Simulation summary

1. Ca10(CO3)(PO4)6 (#1): r²SCAN + SOC valence spin splitting 0.00 meV, conduction spin splitting 0.00 meV
2. C4H3N3 (#7): r²SCAN+rVV10 shifted to the HSE06 gap refractive index at 589 nm (along b) 1.59, refractive index at 589 nm (at 36° from a) 1.74, refractive index at 589 nm (at 43° from c) 2.07
3. BiCrOsO6 (#163): r²SCAN+U volume 12.4 Å³/atom
4. TlZn(SO4)Cl (#14): r²SCAN shifted to the HSE06 gap refractive index at 589 nm (along b) 1.77, refractive index at 589 nm (nearly perpendicular to the ab plane) 1.78, refractive index at 589 nm (at 9° from a) 1.81
5. Zn2AsCl (#122): HSE06 hybrid DFT computed band gap 2.26 eV
6. SrBi2O6 (P63/mcm): r2SCAN meta-GGA shear modulus 32.3 GPa, Young's modulus 85.9 GPa, Poisson ratio 0.33, density 6.85 g/cm³, hydrostatic bulk modulus 78.1 GPa, universal anisotropy index 0.68
7. Rb2NiWS4 (#70): r²SCAN+rVV10 formation energy -1.05 eV/atom
8. AgCuHgSnS4 (I-4): r2SCAN meta-GGA interband ε2 (0.5 eV) 3.3, interband ε2 (0.75 eV) 3.1, interband ε2 (1 eV) 3.0, interband ε2 (1.25 eV) 3.3, interband ε2 (1.5 eV) 4.3, interband ε2 (2 eV) 5.0
9. La2Ni4CuAs3 (P-4m2): r2SCAN meta-GGA mean Bader basin volume (La) 20.2 Å³, mean Bader basin volume (Ni) 13.4 Å³, mean Bader basin volume (Cu) 13.8 Å³, mean Bader basin volume (As) 19.4 Å³
10. Cs2TlSb2Cl9 (#164): HSE06 hybrid DFT computed least direct gap 2.96 eV, computed band gap with spin-orbit coupling 2.65 eV, computed least direct gap with spin-orbit coupling 2.78 eV
11. Zn2MnPd2O8 (#12): r2SCAN meta-GGA elastic constant (C11) 194 GPa, elastic constant (C12) 82.8 GPa, elastic constant (C13) 123 GPa, elastic constant (C22) 311 GPa, elastic constant (C23) 113 GPa, elastic constant (C33) 261 GPa
12. Ca2PdGa12 (#123): r2SCAN meta-GGA mean interband ε2 from 800 to 2500 nm 36